Al solute at a symmetric Σ11 (113)/[1-10] tilt boundary in BCC Mo, taking the place of molybdenum atoms, 3.04 solute atoms per square nanometre
functional: r2SCAN meta-GGA
shortest Al-Mo distance: 2.55 Å
Bader charge of the Al solute: 1.26 e
expansion normal to the boundary, relative to the clean one: -0.07 Å